formula & system & method & remark & reaction energy (from the free gas and the empty glass, negative if favourable) [eV] \\
\hline
a-SiO2 & reaction Si-O + HBr → Si-Br + H-O of one molecule with one Si-O bond, at one 1.64 Å bond picked for a low transition state, with the attacked Si bonded to 4 O, and the leaving O to 2 Si at an angle of 128° to the bond & PBE0-D3(BJ) on r²SCAN+rVV10 geometries & the same calculation in r2SCAN+rVV10 missed its lab check on reaction energies; a learned potential made the glass & -0.08 \\